gaseous BH3(OMe2)⁺, doublet, cation of: (dimethyl ether)trihydridoboron by ωB97X-D3(BJ) => largest H-B-O angle 117 degrees